Hf₂ZrGa₃ intermetallic (space group Cmmm) by r²SCAN => formation energy per atom -0.49 eV per atom
La2Au3Ga (space group Pmm2) by PET-OMAD-S (machine-learned potential) (remark: doubtful: it relaxed to a cell whose proportions differ from the given one's by over 8%) => formation energy per atom -0.84 eV per atom
ScSbF₆ (space group C2/m) by SevenNet-0 (machine-learned potential) => formation energy per atom -3.08 eV per atom
BaSb (space group P-62m) by r2SCAN+SOC (remark: doubtful: it includes the strain energy of another functional's geometry) => formation energy per atom -1.23 eV per atom
MgCd2HgSe4 (space group I-42m) by PET-OMAD-S (machine-learned potential) => formation energy per atom -0.63 eV per atom
LiLu2NbO6 (space group R3) by r²SCAN => formation energy per atom -3.30 eV per atom
calcium bismuth oxide CaBi₂O₆ (space group P-31m) by PBEsol => formation energy per atom -1.41 eV per atom
V₃S₃SeTe₂ (space group Cm) by rVV10 => formation energy per atom -0.68 eV per atom
PdCu3 (space group I4/mmm) by r²SCAN => formation energy per atom -0.09 eV per atom
SrSnHgO2I2 (space group Cm) by r²SCAN => formation energy per atom -1.46 eV per atom
Cd3Al3Sb3S2O (space group Cm) by HSE06 => formation energy per atom -0.64 eV per atom
La₂Fe₂MnRhSi₄ (space group C222) by optB88-vdW (remark: doubtful: it includes the strain energy of another functional's geometry) => formation energy per atom -0.67 eV per atom
magnesium nickel boride MgNi₂B₂ (space group I4/mmm) by TM => formation energy per atom -0.25 eV per atom
magnesium tantalum oxide Mg₃Ta₂O₈ (space group R-3m) by r2SCAN+rVV10 => formation energy per atom -3.03 eV per atom
Sc₂NiTl intermetallic (space group P4/mmm) by HSE06 => formation energy per atom -0.45 eV per atom
Zn₂Ge₂Bi₃As (space group C2) by HSE06 => formation energy per atom 0.04 eV per atom